When the Au–Sb complex (Au_Si–Sb_Si) in Si (charge +1, spin 1/2, about Cs symmetry, nucleus: Si with 4 Si at 2.35 to 2.37 Å, 6.07 Å from the atom with the most spin, mean of 2 alike) is calculated with DD-PBE0 on HSE06 geometries (remark: the ground state is unsure; the isotropic part lacks core polarization), the Fermi-contact hyperfine coupling a for silicon-29 is -14.0 MHz and the anisotropic ²⁹Si hyperfine constant b (A∥ = a + 2b) is -4.38 MHz.

When the aqueous conversion of [Pd(C2HO4)(H2O)3]⁺ (square planar, singlet, ligand bound by 1 carboxyl O, protonated at carboxyl O) to [Pd(C2HO4)(H2O)2]⁺ (square planar, singlet, ligand bound by 2 carboxyl O, protonated at carboxyl O) (balanced by liquid water; ligand, in any protonation state: oxalate) is calculated with r²SCAN-D4/SMD//B3LYP-D4 with no outer waters (remark: not checked against measurements), the Gibbs energy change under standard-state conditions at 25 °C is 7.2 kJ/mol.

When Y-doped layered hexagonal AlN (8.33% of cation sites, layers held flat) (in-plane cell vectors of the wurtzite phase's (0001) plane scaled by -3% biaxial strain, one special quasi-random Al44Y4N48 cell) is calculated with HSE06 on r²SCAN+rVV10 geometries (remark: this method missed its lab check), the calculated band gap Eg (counting any defect levels) is 3.41 eV.

When the product complex of the gas-phase protolysis Sc(Me-amd)Cp2 + HCl → Sc(Me-amd)CpCl + CpH (singlet; Me-amd: N,N'-dimethylacetamidinate) is calculated with PW6B95-D3(BJ)//ωB97X-D3(BJ) (remark: not checked against measurements), the ΔH(298 K) relative to separated reactants is -53.3 kJ/mol.